At the LDA level, Cu2NiAg [F-43m] shows a lowest optical phonon at the zone centre (negative if imaginary) of 169.3 cm⁻¹.
At the PBEsol level, B1 indium antimonide (ε_biax = +1.5% in the (001) plane, all other strains zero) shows a lowest optical phonon at the zone centre (negative if imaginary) of 91.23 cm⁻¹.
At the MACE-MPA-0 (machine-learned potential) level, FeMn7C2 [P4/mmm] shows a lowest optical phonon at the zone centre (negative if imaginary) of 20.81 cm⁻¹.
At the PBE level, cotunnite-type CaH2 [Pnma] (-1.6% biaxial strain in the (010) plane) shows a lowest optical phonon at the zone centre (negative if imaginary) of 121.0 cm⁻¹, a mean electronic relative permittivity of 4.496 and a long-wavelength refractive index (mean over directions) of 2.120.